Computed values

Formula, Symmetry, Case, Method, Remark, Result
RhF₄ adsorbed on Si-terminated MnP-structured RhSi(011) (b < a < c) precovered with 7.6 F nm⁻², -, supercell area of 1.58 nm², r2SCAN+rVV10//rev-vdW-DF2, the same calculation in rev-vdW-DF2 missed its lab check on clean surfaces; the surface itself rearranges; an adsorbed state may be short-lived; the search may have missed a lower arrangement of the layer, "ΔE_ads (negative for stable adsorption) -5.23 eV; change in adsorbate binding energy from the clean surface (positive = weakened, negative = strengthened) 1.12 eV"
anatase titanium dioxide, -, "complex formed by Ti-site Y and Ti-site Al, charge -1, spin 1/2, about Cs symmetry, nucleus: O with 3 Ti at 1.92 to 2.00 Å, 2.69 Å from the atom with the most spin, mean of 2 alike", r2SCAN on HSE06 geometries, this charge is never the stable one, net unpaired spin inside the atomic Voronoi polyhedron 0.042 electrons
α-cristobalite SiO2(101) with 4.9 single silanols per nm², -, "etch step (*CH2)(*O)2SiF + HF(g) + NH3(g) → (*CH2)(*O)SiF2 + *OH + NH3(g) (HF breaking the Si-O back bond, with NH3 as the proton's relay; CH2 in place of one of the site's O neighbours), 1.63 nm² cell", RPBE//r2SCAN+rVV10, r2SCAN+rVV10 missed its lab check on barriers; a higher saddle may lie on the way, E(TS) − E(adsorbed products) 0.04 eV
amorphous In-Ga-Zn oxide (In:Ga:Zn = 1:3:2), -, "O atom (of a hydroxyl; neighbours Zn at 1.95 Å (which has 5 O), In at 2.10 Å (6 O); H at 0.983 Å; 0.98 Å from the defect) at interstitial H (charge +1; as a hydroxyl; nearest metals Zn at 2.3 Å, In at 2.6 Å, Ga at 2.8 Å, Zn at 2.9 Å and Ga at 2.9 Å), 1 eV broadening, energy scale calibrated to ZnO's measured peak", LAK with a full core hole on r2SCAN geometries, not checked against measurements; a learned potential made the glass; includes a lasting rearrangement of the glass, σ_abs at the only O K-edge peak 1.38 Mb
"loss of one H atom from adsorbed SiH(CH₃)₃ to the Mo(110) surface, leaving Si(CH₃)₃* and H*, at a CH₃ precoverage of 7.1 per nm²", -, supercell area of 1.12 nm², harmonic transition-state theory on optB88-vdW//rev-vdW-DF2, "the same calculation in rev-vdW-DF2 missed its lab check on clean surfaces' barriers; may be too fast, as any rise to the separated fragments isn't counted", log10 k_f(200 °C) in s⁻¹ 4.7; log10 k_f(300 °C) in s⁻¹ 5.8; log10 k_f(400 °C) in s⁻¹ 6.5
Ru (ruthenium), #194, "periodically ordered alloy containing 1 Be_Ru per 16 Ru lattice sites, Ru₁₅Be (P6̄m2), uncharged cell", PBEsol, -, average cell edge a reduced to the host unit cell 2.682 Å; average lattice parameter c referred to the host unit cell 4.222 Å
amorphous oxide with a metal composition of In:Ga:Zn = 2:1:3, -, H on metal at an O vacancy holding two H (charge 0), HSE06 on r2SCAN geometries, "such values missed their lab check, which had only other elements; a learned potential made the glass", mean abs(C_Q) of ²H over 4 sites coordinated by 2 Zn 0.067 MHz
interstitial F atom beneath the IrSi(011) surface with Si termination, -, "b < a < c setting, least strongly bound F of an adlayer of 5.1 nm⁻² (4/cell), others kept on the surface, lowest-energy subsurface site ≤ 2.15 Å deep", rev-vdW-DF2, a host atom moved far off its site, maximal host-lattice displacement u_max produced jointly by all F atoms in the cell 1.40 Å; substrate distortion energy E_dist per cell from all fluorine atoms combined 2.06 eV
clean silicon (111) surface with a 2×2 array of adatoms, -, "reaction GeH3CH3(g) → GeH2CH3* + H* (dissociative adsorption; GeH2CH3 goes to the Si rest atom and H to the Si adatom) at an adatom and the nearest rest atom (bare Si and bare Si), 1.54 nm² supercell", rev-vdW-DF2//r2SCAN+rVV10, not checked against measurements, adsorption energy before reaction (negative if bound) -0.35 eV; E(product) − E(separated reactants) -1.92 eV
hydroxylated α-Al₂O₃(0001) surface bearing 15.3 bridging OH per nm², -, "reaction O-H* + O-Zn(OH)* → (O)2Zn* + H2O (condensation; following O-H* + ZnMe2 → O-ZnMe* + CH4 and then O-ZnMe* + H2O → O-Zn(OH)* + CH4; the grafted Zn is bonded to one O and two OH of the surface), cell area 1.37 nm²", transition-state theory on RPBE//r2SCAN+rVV10, not checked against measurements; the products lie above the transition state, base-10 logarithm of the rate constant in s⁻¹ for crossing the activation barrier at 100 °C -3.2; base-10 logarithm of the rate constant in s⁻¹ for crossing the activation barrier at 200 °C -0.1; base-10 logarithm of the rate constant in s⁻¹ for crossing the activation barrier at 300 °C 1.9; base-10 logarithm of the rate constant in s⁻¹ for crossing the activation barrier at 400 °C 3.4
3C-SiC, F-43m, "Mn on Si's site, 3C polytype, charge +1, spin 1, about Td symmetry, nucleus: Si with 4 C at 1.88 to 1.89 Å, 5.34 Å from the atom with the most spin, mean of 12 alike", HSE06, may be spin-contaminated, net unpaired spin inside the atomic Voronoi polyhedron 0.001 electrons
amorphous ternary oxide containing indium and zinc in a mole ratio of 1 to 3, -, "In atom (with a share of the trapped electrons; neighbours O at 2.12, 2.16 and 2.18 Å; H at 2.01 Å; nearest metal Zn at 2.68 Å; 1.53 Å from the defect) at an O vacancy holding one H (charge -1; as H on metal; the missing O was bonded to 1 In and 3 Zn; nearest metals In at 1.5 Å, Zn at 1.8 Å, Zn at 1.9 Å, Zn at 2.2 Å and In at 3.3 Å)", HSE06 ΔSCF on r2SCAN geometries, "not checked against measurements; a learned potential made the glass; it may ionize in a larger cell; metals trap two of the electrons, and in HSE06 such forms are almost never as stable as charge +1; without the cell's charged background, about 0.2 eV higher per unit of positive charge", In 3d binding energy relative to the average for indium in the defect-free film -0.15 eV
"elementary step AlH₂I* → AlHI* + H* on the Al/Cu-terminated η2-CuAl(001) surface, with cell axes ordered b < c < a", -, -, rev-vdW-DF2, "a lower path, on which other bonds change too, may exist; the barrier may be too low, as DFT didn't follow the whole path", "transition-state Al–H bond length for the bond being broken 2.66 Å; ν‡ (magnitude of the imaginary frequency, fixed slab) 166 cm^-1; net charge on the adsorbate at the saddle point (Bader partitioning) -0.95 e; ΔE_ZPE‡ for the forward reaction -0.08 eV"
bare (100)-oriented germanium surface with asymmetric dimers in a primitive (2×2) pattern, -, "Zr atom (in Cl3Zr; bonded to 3 Cl, and to 3 Ge of the surface) of the adsorbed product of the step ZrCl4 → ZrCl3* + Cl*, adsorption density 0.78 nm⁻²", HSE06 ΔSCF on r2SCAN+rVV10 geometries, "not checked against measurements; the product may have lower forms; less sure, as electrons probably drifted into a level that the hole pulls down; less sure for a transition metal in a compound", Zr 3d5/2 binding energy shift relative to Zr bonded to 4 Cl in gas-phase ZrCl₄ -3.90 eV
V2AlC, P63/mmc, O trapped at a vacancy of V, r2SCAN, not checked against measurements, log10 of the vacancy-to-host-atom ratio at which half of the oxygen is trapped at 100 °C -6.0; log10 of the vacancy-to-host-atom ratio at which half of the oxygen is trapped at 400 °C -3.6; log10 of the vacancy-to-host-atom ratio at which half of the oxygen is trapped at 800 °C -2.5
zinc-blende ZnTe, -, As in an interstitial position, DD-RSH-CAM, -, "closest arsenic–zinc distance, charge state +3 2.82 Å; closest arsenic–zinc distance, charge state +1 2.35 Å; closest arsenic–zinc distance, charge state -1 2.33 Å"